DFT results

interstitial O near the a-SiO2/a-InGaZnO4 interface (model 2), 6.3 Å into the amorphous InGaZnO4 from interface 2, bonded to 1 Ga + 1 In + 1 Zn at charge +2, bonded to 1 Ga + 1 In + 1 Zn at charge -2
functional: HISS
remark: one site in one model; a metastable level in HSE06; the defect moves or rebonds away from this site; not converged with the cell's size; its depth differs with its charge; the same calculation in HSE06 missed its lab check
E(-1/-2) − EV, with EV of amorphous InGaZnO4: 1.74 eV